Within HSE06@PBE, trigonal strontium cadmium fluoride (SrCd$_2$F$_6$) in P$\bar{3}$m1 (on the lattice of SrCa2F6) is found to have a calculated smallest direct gap of 6.144 eV.